aqueous cleavage of the Zn-O bond of Zn(OH)(H2O)2-OSn(OH)3 (a cluster model of an oxide of In, Ga, Zn or Sn, such as IGZO or ITO) by H2O2 (keeping its O-O bond), 3 additional explicit waters, etchant concentration 1 mol/L, via initial coordination of the entering group to the metal; r2SCAN-D4/SMD//B3LYP-D4 (remark: this method missed its lab check; the change with temperature is unreliable; the metal has fewer neighbors than in many solids, so may react far more easily than its film; the metal may hold too few waters; ωB97M-V's barriers on metals are below measured ones; forms with a further bridge, which can be much lower, were left out); log10 k (Eyring, per bond, k in s⁻¹, 80 °C, 1 M etchant) 9.5
BN in F-43m, No. 216, point defect Sb_B, defect charge +1, spin moment 1 μB, 1×10²⁰ defects per cm³, phonon-electron scattering not included; PBEsol (partly with r2SCAN force constants) + T-matrix and Boltzmann transport (remark: the same calculation in r2SCAN missed its lab check on dopants that give free carriers; the defect's scattering is probably a little low; leaves out scattering by the defect's spin or reorientation; from a small supercell, whose images affect the defect strongly); thermal conductivity (lattice part, 200 K) 306 W m⁻¹ K⁻¹; thermal conductivity (lattice part, 400 K) 250 W m⁻¹ K⁻¹; thermal conductivity (lattice part, 600 K) 226 W m⁻¹ K⁻¹